DFT results

Within r2SCAN, an O atom (neighbours Ga at 1.86 Å (which has 3 O), Zn at 2.01 Å (4 O), In at 2.22 Å (5 O); 3.04 Å from the defect) at an O vacancy (charge +1; the missing O was bonded to 2 In and 1 Ga; nearest metals Ga at 1.8 Å, In at 2.3 Å, In at 2.6 Å, Zn at 2.7 Å and Ga at 3.1 Å) in low-density a-InGaZnO4 (ρ = 4.75 g/cm³) (remark: a learned potential made the glass; this form is never the stable one in HSE06) is found to have a s contribution to the local spin moment in the PAW sphere of 0.005 electrons and a spin-up minus spin-down p occupancy of the atom's PAW sphere of 0.062 electrons.